formula & symmetry & functional & volume [Å³/atom] \\
\hline
SrPt3O4 & Pm-3n & r2SCAN meta-GGA & 12.7 \\